With transition-state theory on r2SCAN-D4//PBE0-D3(BJ), we obtain for the gas-phase reaction Nb(OEt)5 + HF → NbF(OEt)4 + EtOH (remark: not checked against measurements; the reactants first form a complex; a lower saddle may have been missed; the barrier from the reactants' complex may be much higher) a log10 k_eff (s⁻¹) per molecule at 100 Pa co-reactant pressure and 200 °C of 6.6, a log10 k_eff (s⁻¹) per molecule at 100 Pa co-reactant pressure and 300 °C of 5.8 and a log10 k_eff (s⁻¹) per molecule at 100 Pa co-reactant pressure and 400 °C of 5.3.
Calculations on RuO4 on H-precovered Ru(0001) (11.8 H/nm²) (in-plane cell area 1.02 nm²) with rev-vdW-DF2 (remark: it may split as it lands) yield a net Bader charge of the adsorbate of -1.65 e, a ΔWF on adsorption of 0.33 eV and a maximum harmonic vibrational wavenumber of the adsorbate of 955 1/cm.
With r2SCAN ΔSCF on r2SCAN+rVV10 geometries, we obtain for a C atom (in C9H24HfN3; bonded to 3 H and N; one of 3 alike) of the adsorbed product of the step Hf(NEtMe)4 → Hf(NEtMe)3* + NEtMe* on bare TiN(100) (coverage 0.86 per nm²) (remark: not checked against measurements; the product may have lower forms) an initial-state part of the C 1s shift (relative to C bonded to 3 H and N in gaseous Hf(NEtMe)4, after adding the adsorbate-free surface's work function) of 0.63 eV.
Calculations on Sn on Hf's site next to interstitial O in monoclinic HfO2 (space group P21/c) (charge +1, C1 symmetry, atom: the defect's O, with 1 O and 2 Hf as neighbours) with r2SCAN meta-GGA yield an Einstein frequency along the stiffest axis (all other atoms fixed) of 654 1/cm, an Einstein wavenumber along the intermediate principal axis (all other atoms fixed) of 504 1/cm and a lowest vibrational wavenumber from the single-atom partial Hessian (all other atoms frozen) of 310 1/cm.
Calculations on the reaction O-H* + Mo(PhEt)2 → O-Mo(PhEt)(PhEt·H)* (Mo(PhEt)2 = bis(ethylbenzene)molybdenum) at a full inhibitor layer of (dimethylamino)trimethylsilane (bound by SiMe3(NMe2) + H* → SiC3H9* + C2H7N; 2.8 per nm²) on amorphous SiO2 with 4.1 OH/nm² (A = 1.45 nm² per cell) with r2SCAN+rVV10 (remark: not checked against measurements; a spectator ligand has slipped on or left its metal; one patch of a glass that a learned potential made; the slab has a lower form) yield an energy change of reaction from isolated reactants to adsorbed products of 2.40 eV.
Calculations on a substrate-free Hf0.5Zr0.5O2 film 8 cation layers thick, cut parallel to the (011) plane of the monoclinic P21/c crystal (Hf and Zr on alternating planes, each surface covered with 3 H2O per 38 Å² cell) with one-shot HSE06 on r2SCAN+rVV10 orbitals and geometries (remark: not checked against measurements; sensitive to the arrangement of H; the k-mesh can miss a band edge) yield an electron affinity from the bulk band edge for the surface with the higher vacuum level of 1.24 eV and an electron affinity from the bulk CBM at the surface with the lower vacuum level of 1.20 eV.
With r2SCAN meta-GGA, we obtain for an oxygen self-interstitial paired with a tin atom occupying a gallium lattice site (O_i–Sn_Ga) in β-gallium oxide (charge-state-specific ground-state geometry) (remark: not checked against measurements) a min eig(Pij), elastic dipole tensor, q = -1, EF − E_VBM = 0 (positive for expansion) of 4.1 eV, an elastic dipole P_mid (intermediate eigenvalue, positive for outward expansion of the crystal), charge -1, EF = VBM of 20.7 eV and a maximum eigenvalue of the elastic dipole tensor Pij for q = -1 and EF = E_VBM (positive = expansive) of 23.5 eV.
Calculations on a substitutional bismuth atom (Bi_Ge) in germanium (Ge) (expt. lattice, Q = +1) with r2SCAN meta-GGA yield an average Bader charge of 4 Ge atoms 2.7 Å from the defect center of -0.01 e and an average Bader charge of 11 Ge atoms 4.1 Å from the defect center of 0.01 e.